(Sr, Sn) co-doped layered hexagonal GaN with 12.5% Sr and 12.5% Sn on the cation sites, layers held flat, fully relaxed, single Ga36Sr6Sn6N48 SQS / HSE06 on r2SCAN+rVV10 geometries (remark: not checked against measurements) / highest occupied level relative to that of the wurtzite phase, aligned at the anions: -0.20 eV / ΔCBM vs. wurtzite, anion alignment: 0.01 eV
rock salt Zn0.67Mg0.33O with Y on 12.5% of the cation sites and compensating vacancies on 6.25% of the cation sites, stress-free, one quasi-random Zn23Mg16Y6O48 cell / HSE06 on r2SCAN+rVV10 geometries (remark: not checked against measurements) / highest occupied level relative to that of the wurtzite phase, aligned at the anions: 0.35 eV / ΔCBM vs. wurtzite, anion alignment: 0.67 eV
layered hexagonal (held flat) AlN with As on 4.17% of the anion sites, stress-free, Al48N46As2 cell / HSE06 on r2SCAN+rVV10 geometries (remark: not checked against measurements) / highest occupied level relative to that of the wurtzite phase, aligned at the anions: 0.13 eV / ΔCBM vs. wurtzite, anion alignment: -0.91 eV